First-principles data

crystal, space group, case, theory, workfunction [eV]
intermetallic HgBi2, "P-3m1, no. 164", "(10-10) surface, 7.8-Å-thick slab", HISS+SOC, 4.2
La3Sb (lanthanum antimonide), "Pm-3m, no. 221", "(111) surface, 8.5-Å-thick slab", r2SCAN+SOC, 2.8